- V_O + N near the interface of a-HfO$_{2}$ on a-SiO$_{2}$, 2.7 Å from interface 1 on the amorphous HfO$_{2}$ side: DFT (r2SCAN) (remark: one site in one model; a metastable level in HSE06; the glass itself may hold the carrier; the defect moves or rebonds away from this site; includes a wider rearrangement of the stack; the same calculation in HSE06 missed its lab check) +3/+2 CTL referenced to the VBM of amorphous HfO$_{2}$ 0.83 eV, +2/+1 CTL referenced to the VBM of amorphous HfO$_{2}$ 0.68 eV